NbZrSr₂O₆ (P4/mmm), at 6 GPa
functional: DFT (PBEsol)
atomic volume: 13.1 Å³/atom

antifluorite Li₂Se (Fm-3m)
functional: DFT (PBEsol)
computed electronic band gap: 2.81 eV

ScSbSeTe₂, nanosheet
functional: DFT-LDA
computed minimum vertical band gap: 0.897 eV

InI3O9 (P63)
functional: HSE06@PBE
computed electronic band gap: 4.78 eV

Pb₃SeO₆ (Cmcm)
functional: HSE06@PBE
computed electronic band gap: 3.24 eV

2H-WSe₂, +2.4% biaxial strain in the (0001) plane
functional: PBE+D3(BJ)
minimum optical phonon frequency ω_min at the Γ point (imaginary modes negative): 24.51 cm^-1

MoVTaSi₆ (P2), at 6 GPa
functional: DFT (r2SCAN)
average DOS within approximately ±0.2 eV of the Fermi level: 0.371 states/eV per atom

Al₈C₃Si₃ (C2/m)
functional: DFT (r2SCAN)
remark: doubtful: it includes the strain energy of another functional's geometry
ΔH_f: 0.15 eV/atom

ZrHfSeS₃O₂, nanosheet
functional: DFT-LDA
harmonic mean of the directional hole effective masses: 0.340 m_e

Hf₂Si₃C₅ (P3m1)
functional: DFT (PBEsol)
atomic volume: 12.4 Å³/atom

PtGeNi₂Si₄ (P2/m)
functional: DFT (PBE)
average DOS within approximately ±0.2 eV of the Fermi level: 0.358 states/eV per atom

CoFe₇ (Im-3m), +2.4% biaxial strain in the (001) plane
functional: PET-OMat-S (machine-learned potential)
energy difference ΔE with respect to the unstrained lattice: 10.06 meV/atom
mean biaxial stress (tension positive): 5.692 GPa